crystal	system	functional	remark	binding energy (positive if bound) relative to 3 separate atoms of interstitial H 5.1 Å into the GaN (Fermi level at mid-gap of GaN) [eV]
Ga vacancy with 3 extra H atoms near the Al2SiO5/GaN(0001) interface	3.5 Å into the GaN from interface 1, the Ga face, (0001), of GaN against Al2SiO5	HSE06 hybrid DFT	one site in one model; the defect moves or rebonds away from this site; includes a wider rearrangement of the stack; not checked against measurements	9.03